At the a mean-field microkinetic model on rev-vdW-DF2 (worse than guessing on published processes) level, thermal ALD of Rh on Rh(111) using Rh(acac)3 and NH₃ (doses: 10 Pa for 2 s then 100 Pa for 10 s, with 5 s purges, acac: acetylacetonate) (remark: this model missed its lab check; the model has no sink for the precursor's carbon, so any that stays limits growth; self-limited growth, with solid C favoured) shows a net areal density of Rh atoms added per cycle at 300 °C of 0.31 atoms/nm².